DFT results

a-InGaZnO4 (cooling rate 3 K/ps), O atom (bonded to 1 In, 1 Ga and 2 Zn at 1.88 to 2.57 Å), undefected host, quenched structure no. 8 by HSE06 on r2SCAN geometries (remark: such values missed their lab check; a learned potential made the glass) -> electric quadrupole coupling constant C_Q of the O-17 nucleus 4.05 MHz
polar orthorhombic (Pca21) ZrO2 with Y on 6.25% of the cation sites and compensating vacancies on 1.56% of the O sites, (111) film at +1% biaxial strain, one quasi-random Zr30Y2O63 cell, single domain, axis 1 the long one and 3 along the polarization as counted from fluorite by GGA-PBEsol (remark: not checked against measurements) -> e33 -1.21 C/m2, e31 -1.39 C/m2, e32 -1.67 C/m2, e15 -0.22 C/m2, e24 0.78 C/m2
aqueous-phase complex formation step [AuCl2(H2O)2]⁺ + Cl⁻ ⇄ [AuCl3(H2O)] + H2O by DLPNO-CCSD(T)/CBS//B3LYP-D4 plus ωB97M-V/SMD solvation with no outer waters (remark: the same calculation in ωB97M-V/SMD missed its lab check; the method's mean absolute error on like measurements is 9.5 log units) -> base-10 logarithm of the binding constant K at 25 °C 20.6
a-Al2O3 (7.2 OH/nm²), Si atom (in C3H7Cl2Si; bonded to C and 2 Cl, and to O of the surface) of reacted Si(nPr)Cl3 (split into C3H7Cl2Si (on O) and Cl (with no bond to the surface)), surface coverage 0.90 nm⁻² by r2SCAN+rVV10 (remark: one small patch, and a learned potential made the glass; the surface is metastable, as it has a lower form; other products may be lower) -> d(Si–C) 1.84 Å, shortest Si–Cl bond length 2.04 Å, length of the longest silicon–chlorine bond 2.05 Å, Si(adsorbate)-O(surface) bond distance 1.66 Å, z − z(top heavy atom of the adsorbate-free surface) 0.7 Å
hydroxylated m-HfO2(001) with 7.6 bridging OH/nm², band of the antisymmetric Hf-O stretch of O bonded to three Hf (mixed with the skeletal bend at Hf bonded to seven O; the 3rd highest in wavenumber of 3 such; one mode per cell) at the reacting site after the step O-H* + HfCl4 → O-HfCl3* + HCl, 1.1 nm² supercell by r2SCAN+rVV10 (remark: the product may have lower forms; less sure, as it couples to atoms that were held) -> participation of the named motion in the band 34 %
amorphous oxide of Ga and Zn in the atomic ratio 1:1, H atom (neighbours Zn at 1.69 Å (which has 3 O), Ga at 1.73 Å (4 O); nearest O at 2.51 and 2.53 Å) at an O vacancy holding two H (charge 0; as two H on metals; the missing O was bonded to 2 Ga and 1 Zn; nearest metals Ga at 1.8 Å, Zn at 1.9 Å, Ga at 2.2 Å, Zn at 3.2 Å and Ga at 3.2 Å) by HSE06 on r2SCAN geometries (remark: such values missed their lab check, which had only other elements; a learned potential made the glass) -> ²H C_Q 0.085 MHz, EFG asymmetry parameter η 0.06
CCHCH2CCCHCHC* + O* -> CCHCHCCCH2CC* + OH* on Ir (211) by harmonic transition-state theory on optB88-vdW//rev-vdW-DF2 (remark: the same calculation in rev-vdW-DF2 missed its lab check on barriers) -> log10(k_f/s⁻¹) at 200 °C, per site at unit coverages -6.7, log10(k_f/s⁻¹) at 300 °C, per site at unit coverages -3.2, log10(k_f/s⁻¹) at 400 °C, per site at unit coverages -0.8, log10 k_b (s⁻¹ per site, unit coverages) at 300 °C -2.8
Nb3Si [I-4], r2SCAN structure by HSE06 + Boltzmann transport with a constant relaxation time (remark: the same calculation in r2SCAN missed its lab check on Hall coefficients for a constant mean free path; a component's sign depends on the scattering that is assumed) -> ordinary R_H at 295 K (H ∥ a, low-field limit, negative if electron-like) -15.4 ×10⁻¹⁰ m³/C, low-field ordinary Hall coeff. (295 K, B ∥ c, n-type negative) 10.9 ×10⁻¹⁰ m³/C, ordinary ⟨R_H⟩ (295 K, B → 0, orientation average) -6.67 ×10⁻¹⁰ m³/C
monoclinic Ga2O3, copper at the gallium position, 4i site, CN = 6 (O), mean d = 2.00 Å by DD-RSH-CAM (remark: this charge state isn't settled) -> distance between Cu and its nearest neighbor O in the +2 charge state 1.91 Å, off-center displacement of Cu (charge state +2) 0.15 Å, distance between Cu and its nearest neighbor O in the 0 charge state 1.93 Å, off-center displacement of Cu (charge state 0) 0.04 Å, distance between Cu and its nearest neighbor O in the -1 charge state 1.96 Å, off-center displacement of Cu (charge state -1) 0.02 Å
single In adatom on monolayer h-BN, prior to any reaction with the substrate by rev-vdW-DF2 (remark: the same calculation in r2SCAN+rVV10 missed its lab check) -> adatom binding energy E_b, free-atom reference (positive = bound) 0.29 eV
diamond cubic Si [No. 227], rhenium interstitial, charge -1, spin 1, about Td symmetry, nucleus: Si with 4 Si at 2.31 to 2.39 Å and 1 Re at 2.46 Å, 2.46 Å from the atom with the most spin, mean of 4 alike by DD-PBE0 on HSE06 geometries (remark: sensitive to the k-mesh) -> net unpaired spin inside the atomic Voronoi polyhedron 0.147 electrons
gas-phase dissociative ionization e⁻ + LaCl2(OiPr) → LaCl2⁺ + OiPr + 2 e⁻ by PBE0-D3(BJ)//ωB97X-D3(BJ) (remark: not checked against measurements) -> thermochemical onset at 0 K 10.80 eV
beta-Si3N4 [P63/m], C on N's site next to O on N's site, in its lowest form at each charge by HSE (remark: the pair may not be bound; not checked against measurements) -> trap level E_t − E_v (+1/0) 1.21 eV, d(E_T − E_V)/dp, +1/0 level -4 meV/GPa, pressure coefficient of the depth of the (+1/0) charge transition level below the conduction band edge 18 meV/GPa
gaseous Ir(O)H, name: hydridooxoiridium by ωB97M-V//ωB97X-D3(BJ) -> Ir 5d contribution to the orbital occupied by the extra electron at the optimized anion geometry 39 %, Ir 6s contribution to the orbital occupied by the extra electron at the optimized anion geometry 37 %, O 2p contribution to the orbital occupied by the extra electron at the optimized anion geometry 18 %, r_rms of the extra electron's orbital in the relaxed anion 1.6 Å
the gas-phase dissociative electron attachment e⁻ + GaMe(CF3) → GaMe + CF3⁻ by PBE0-D3(BJ)//ωB97X-D3(BJ) (remark: not checked against measurements) -> thermochemical onset at 0 K -0.10 eV
isolated Mo adatom on Cu(111) with 25% Bi in the top layer by RPBE (remark: not checked against measurements; the adatom is metastable, as it's lower once it enters or rearranges the surface; functionals disagree on its spin; the added element's arrangement is assumed) -> adatom migration barrier for hopping in the most favourable direction 0.467 eV, energy barrier for the exchange mechanism with a surface atom 0.689 eV
In2O3 in the amorphous phase, O atom (bonded to 4 In; 3.01 Å from the defect) at an O vacancy holding two H (charge +2; as one H on metal and a hydroxyl; the missing O was bonded to 4 In; nearest metals In at 2.1 Å, In at 2.5 Å, In at 2.8 Å, In at 2.9 Å and In at 3.5 Å) by HSE06 on r2SCAN geometries (remark: such values missed their lab check; a learned potential made the glass) -> electric quadrupole coupling constant C_Q of the O-17 nucleus 1.00 MHz
isolated system of one neutral zinc atom and one neutral gallium atom, lowest-energy state found, zero impact parameter, as a function of c.m. collision energy by scalar-relativistic PBE0 (remark: not checked against measurements) -> apsis of the collision at 1 eV 1.994 Å, apsis of the collision at 3 eV 1.794 Å, apsis of the collision at 10 eV 1.523 Å, apsis of the collision at 30 eV 1.261 Å, apsis of the collision at 100 eV 1.004 Å, apsis of the collision at 300 eV 0.787 Å
amorphous oxide of In and Zn in the atomic ratio 1:3, O atom (of a hydroxyl; neighbours Zn at 1.98 Å (which has 4 O), Zn at 2.09 Å (4 O), Zn at 2.13 Å (5 O); H at 1.026 Å; 1.03 Å from the defect) at interstitial H (charge +1; as a hydroxyl; nearest metals Zn at 2.3 Å, Zn at 2.3 Å, Zn at 2.5 Å, Zn at 2.5 Å and In at 2.6 Å) by HSE06 ΔSCF on r2SCAN geometries (remark: a learned potential made the glass; without the cell's charged background, about 0.2 eV higher per unit of positive charge) -> E_B(O 1s) − ⟨E_B(O 1s, defect-free film)⟩ 1.01 eV
SiO2 glass with six Si atoms per OH group (represented by Si36O75H6), reaction Si-O + H2O → Si-OH + H-O of one molecule with one Si-O bond, one site chosen for a low-lying TS, d(Si–O) = 1.63 Å, ∠Si–O–Si = 138°, 4 O on the attacked Si, 2 Si on the leaving O by rev-vdW-DF2 on r2SCAN+rVV10 geometries (remark: barely checked against measurements; the glass is a bond-switching model; probably about 0.2 eV too low, to judge by coupled cluster on molecules) -> E(TS) − E(free molecule) − E(empty glass) 0.40 eV, barrier height from the molecule's lowest-energy configuration adjacent to the bond 0.73 eV
aqueous oxidation of the Si-Si bond of SiH(OH)-SiH2 in the ring SiH(OH)(SiH2)4 (a cluster model of amorphous silicon) by HO2⁻, explicit solvation by 3 extra waters, 1 molar etchant, oxidation in more than one elementary step by ωB97M-V/SMD//B3LYP-D4 (remark: this method missed its lab check) -> ΔG‡(25 °C, largest rise from reactants or any earlier minimum) 25.8 kJ mol⁻¹, per-bond log10 TST rate (rate in s⁻¹) for 1 M etchant at T = 25 °C 8.3
amorphous oxide of In and Zn in the atomic ratio 5:1, O atom (bonded to 4 In at 2.09 to 2.40 Å) (the lower in coupling of 2 such), undefected host, quenched structure no. 2 by r2SCAN with semicore states (remark: such values missed their lab check; a learned potential made the glass; the sign means little, as η is near 1) -> electric quadrupole coupling constant C_Q of the O-17 nucleus 2.68 MHz
non-crystalline In–Ga–Zn oxide with [In]:[Ga]:[Zn] = 2:3:1, O atom (bonded to 1 In and 2 Ga; 2.69 Å from the defect) at interstitial H (charge -1; as a hydroxyl; nearest metals Ga at 2.5 Å, In at 2.5 Å, Ga at 2.6 Å, Ga at 3.0 Å and Ga at 3.0 Å) by HSE06 on r2SCAN geometries (remark: such values missed their lab check; a learned potential made the glass; it may ionize in a larger cell; metals trap two of the electrons, and in HSE06 such forms are almost never as stable as charge +1) -> electric quadrupole coupling constant C_Q of the O-17 nucleus 5.62 MHz
the aqueous cleavage of the Si-Si bond of SiH(GeH3)2-SiH3 (a cluster model of SiGe) by water, 3 further explicit waters, in pure water, direct path with no adduct by ωB97M-V/SMD//B3LYP-D4 (remark: this method missed its lab check) -> gas-phase electronic contribution to the activation free energy at 25 °C 178.4 kJ mol⁻¹, continuum solvation correction ΔΔG_solv to the free-energy barrier at 25 °C -71.2 kJ mol⁻¹, ZPE contribution to ΔG‡ at 25 °C -1.2 kJ mol⁻¹, thermal enthalpy part of the Gibbs energy barrier at 25 °C 0.9 kJ mol⁻¹, activation entropy term −TΔS‡ at 25 °C 41.4 kJ mol⁻¹
the second transition state in the aqueous cleavage of the Ge-Ge bond of Ge(GeH3)2(OH)-GeH3 (a cluster model of germanium) by HF, 3 further explicit waters, etchant at 1 mol/L, direct path with no adduct; at this point: H transfer by B3LYP-D4/C-PCM -> internuclear distance of the scissile Ge–Ge bond to the leaving group 4.662 Å, abs(ν_imag) 713 cm^-1
a free-standing (110) film of 8 cation layers cut from monoclinic (P21/c) Hf0.5Zr0.5O2, Hf and Zr in alternate planes, at -1.5% biaxial strain, bare by r2SCAN+rVV10 (remark: not checked against measurements; the k-mesh can miss a band edge) -> electron affinity from the bulk band edge for the surface with the higher vacuum level 1.78 eV, depth of the bulk conduction band minimum below vacuum on the lower-vacuum-level side 1.73 eV
amorphous In-Ga oxide (In:Ga = 3:1), O atom (bonded to 3 In at 2.04 to 2.11 Å), defect-free, quenched sample 3 by LAK on r2SCAN geometries (remark: such values missed their lab check; a learned potential made the glass) -> electric quadrupole coupling constant C_Q of the O-17 nucleus 5.33 MHz
gas-phase ion-pair formation e⁻ + Ga(OEt)2 → Ga(OEt)⁺ + OEt⁻ + e⁻ by CCSD(T)//ωB97X-D3(BJ) (remark: not checked against measurements) -> thermochemical onset at 0 K 8.95 eV
gaseous Cr(PF3)2, name: bis(trifluorophosphine)chromium by ωB97M-V without VV10//ωB97X-D3(BJ) (remark: not checked against measurements) -> isotropic static electronic polarizability 15.2 Å3
RuH adsorbed on the Ru(0001) surface by r2SCAN+rVV10//rev-vdW-DF2 (remark: the same calculation in rev-vdW-DF2 missed its lab check) -> energy of formation from Ru(s) and H2(g) 0.88 eV
ion-pair production in the gas phase (e + SnO(OH) → Sn(OH)⁺ + O⁻ + e) by CCSD(T)//ωB97X-D3(BJ) (remark: not checked against measurements) -> thermochemical onset at 0 K 8.82 eV
thermal Mo ALD on Mo(110) using sequential pulses of CpMo(CO)2(NO), CH3CH2I and H2, doses: 10 Pa for 2 s then 100 Pa for 10 s then 100 Pa for 10 s, with 5 s purges by a mean-field microkinetic model on r2SCAN+rVV10//rev-vdW-DF2 (worse than guessing on published processes) (remark: this model missed its lab check; the model has no sink for the precursor's carbon, so any that stays limits growth; no growth of Mo, with solid MoC favoured; that may be false, as this functional puts deposition too far uphill; not yet steady) -> net GPC (Mo, 400 °C) 0.036 atoms/nm²